First-principles data

compound & space group & system & theory & remark & result & expt. \\
\hline
Zr3C2N(10-10) surface & P-31m & 14.6 Å film & r2SCAN & - & density of states within about 0.2 eV of the Fermi energy 0.358 states/eV per atom & - \\
CoCu3 & Pm-3m & - & MACE-MPA-0 (machine-learned potential) & - & volume per atom 11.7 Å³/atom & - \\
ZrWTi2C4 & R-3m & (11-20) surface, 6.2 Å film & PBEsol & - & density of states within about 0.2 eV of the Fermi energy 0.394 states/eV per atom & - \\
CrB(001) surface & Cmcm & 5.8 Å film & PBEsol & - & magnetic moment 0.27 μB per atom & - \\
TaNb6P7 & P-6m2 & neutral Nb vacancy (site 2 of 3), 42-atom cell & PBE & - & avg. 1NN radial relaxation around the defect (+ outward, − inward) -0.005 angstrom; largest displacement of a host atom 0.054 angstrom & - \\
SiGe5N8 & I-4 & - & PBE & - & polycrystalline longitudinal elastic wave velocity vl 7.970 km s⁻¹; speed of sound (shear waves, polycrystal) 4.496 km s⁻¹; Debye temperature from elastic wave velocities 663.5 K & - \\
NaHg2 & - & (10-10)-oriented film, about 14 Å thick & PBEsol & - & density of states within about 0.2 eV of the Fermi energy 0.406 states/eV per atom & - \\
ordered Ga0.5Al0.5N(11-20) surface & P3m1 & 7.9 Å film & PBE & doubtful: the cell isn't fully relaxed & electron affinity (EA) 3.66 eV & - \\
zincblende AlSb(110) surface & - & 6.6 Å film & HSE06@PBE & - & theoretical band gap 0.64 eV & bulk AlSb (cubic, F-43m): band gap = 1.62 eV (298 K) \\
InGaS3(11-20) surface & R3c & 9.5 Å film & r2SCAN & - & ionization potential 6.78 eV & - \\
GaAlAs2 & P3m1 & (11-20) surface, 10.0 Å film & HSEsol & - & theoretical band gap 1.94 eV & - \\
TlAlF4 & I4/mcm & neutral thallium vacancy defect, 24-atom cell, from the pure elements & SevenNet-0 (machine-learned potential) & - & formation energy E_f 2.04 eV & - \\